Calculated properties

C₈H₆I₂N₂ [Pca2₁, orthorhombic] | PET-MAD-S 1.6+D3(BJ) (machine-learned potential) | modulus of rigidity (Hill average) 3.81 GPa | E_Hill 9.95 GPa | Poisson's ratio (Hill) 0.307
CoN₂Ti [P3m1, trigonal] | PET-OMat-S (machine-learned potential) | modulus of rigidity (Hill average) 59.77 GPa | E_Hill 164.5 GPa | elastic modulus C11 343.0 GPa | elastic modulus C12 163.5 GPa | elastic modulus C13 149.3 GPa | elastic modulus C33 384.5 GPa
W5Mn3 [P4/mmm] | PET-OMat-S (machine-learned potential) | modulus of rigidity (Hill average) 60.35 GPa | E_Hill 164.9 GPa | elastic modulus C11 235.7 GPa | elastic modulus C12 182.5 GPa | elastic modulus C13 174.5 GPa | elastic modulus C33 344.4 GPa
MnNi3Al2 [P-3m1] | SevenNet-l3i5 (machine-learned potential) | modulus of rigidity (Hill average) 37.77 GPa | E_Hill 105.3 GPa | elastic modulus C11 254.8 GPa | elastic modulus C12 138.5 GPa | elastic modulus C13 107.9 GPa | elastic modulus C33 271.1 GPa